DFT results

transition-state theory on rev-vdW-DF2//r2SCAN+rVV10 run on a-SiO2 with a free-OH surface coverage of 1.4 groups/nm², etch step (*O)SiF3 + HF(g) + H2O(g) → *OH + H2O(g) + SiF4(g) (HF breaking the last Si-O back bond, with H2O as the proton's relay; once the site has reacted with 2 HF), at the Si atom initially coordinated to three F at 1.56, 1.57 and 1.58 Å and one O at 1.59 Å, breaking the 1.59 Å bond, 1.45 nm² supercell (remark: r2SCAN+rVV10 missed its lab check on barriers; one patch of a glass that a learned potential made; one site of one small amorphous model; the products lie above the transition state; the surface is metastable, as it has a lower form) finished: log10 of the rate constant of crossing the barrier in s⁻¹ (from the adsorbed state, 25 °C) = 4.0, log10 of the rate constant of crossing the barrier in s⁻¹ (from the adsorbed state, 250 °C) = 7.0, log10 of the rate constant of crossing the barrier in s⁻¹ (from the adsorbed state, 600 °C) = 8.5
transition-state theory on r2SCAN+rVV10 run on Ge(100)-(2×1):SH,H with one SH and one H per dimer and the SH groups aligned along one side of the row, reaction S-H* + WF6 → S-WF5* + HF (first ligand exchange), 1.28 nm² supercell (remark: this method missed its lab check on barriers) finished: log10 of the rate constant of crossing the barrier in s⁻¹ (from the adsorbed state, 300 °C) = 3.1, log10 of the rate constant of crossing the barrier in s⁻¹ (from the adsorbed state, 400 °C) = 4.2
transition-state theory on r2SCAN+rVV10 run on β-Si3N4(0001) with surface group densities of 6.0 nm⁻² for NH2 and 6.0 nm⁻² for NH, etch step (*N)2SiF2 + HCl(g) + NH3(g) → (*N)SiClF2 + *NH + NH3(g) (HCl breaking the Si-N back bond, with NH3 as the proton's relay; once the site has reacted with 1 HF; the site also has a dative bond to *NH2), cell area 1.50 nm² (remark: this method missed its lab check on barriers; a higher saddle may lie on the way; other bonds change too; the saddle covers only a later part of the step) finished: log10 of the rate constant of crossing the barrier in s⁻¹ (from the adsorbed state, 25 °C) = -35.4, log10 of the rate constant of crossing the barrier in s⁻¹ (from the adsorbed state, 250 °C) = -15.4, log10 of the rate constant of crossing the barrier in s⁻¹ (from the adsorbed state, 600 °C) = -4.9
transition-state theory on RPBE//r2SCAN+rVV10 run on bare p(2×2)-reconstructed Si0.5Ge0.5(100) with buckled dimers, etch step (*Ge)(*GeF)(*Si)SiF → (*Ge)(*Si)SiF2 + *Ge (F moving from its neighbour; once the site has reacted with 1 F2), cell area 1.22 nm² (remark: r2SCAN+rVV10 missed its lab check on barriers; one random arrangement of the alloy) finished: log10 of the rate constant of crossing the barrier in s⁻¹ (25 °C) = -5.3, log10 of the rate constant of crossing the barrier in s⁻¹ (250 °C) = 2.6, log10 of the rate constant of crossing the barrier in s⁻¹ (600 °C) = 6.7
transition-state theory on HSE06-D3(BJ)//r2SCAN+rVV10 run on hydroxylated α-Al2O3(0001) (15.3 bridging OH nm⁻²), reaction O-GaMe2* + H2O → O-GaMe(OH)* + CH4 (co-reactant's ligand exchange; following O-H* + GaMe3 → O-GaMe2* + CH4; the grafted Ga is bonded to one O and one OH of the surface), cell area 1.37 nm² (remark: r2SCAN+rVV10 missed its lab check on barriers) finished: log10 of the rate constant of crossing the barrier in s⁻¹ (from the adsorbed state, 300 °C) = 3.7, log10 of the rate constant of crossing the barrier in s⁻¹ (from the adsorbed state, 400 °C) = 5.2
transition-state theory on rev-vdW-DF2//r2SCAN+rVV10 run on Si(100)-(2×1), with one H on each dimer atom, reaction Si-H* + Ge(OEt)4 → Si-Ge(OEt)3* + EtOH (ligand exchange on a hydrogen-ended surface), 1.18 nm² cell (remark: not checked against measurements; crowded by its periodic images) finished: log10 of the rate constant of crossing the barrier in s⁻¹ (from the adsorbed state, 100 °C) = -5.1, log10 of the rate constant of crossing the barrier in s⁻¹ (from the adsorbed state, 200 °C) = -1.3, log10 of the rate constant of crossing the barrier in s⁻¹ (from the adsorbed state, 300 °C) = 1.2, log10 of the rate constant of crossing the barrier in s⁻¹ (from the adsorbed state, 400 °C) = 2.9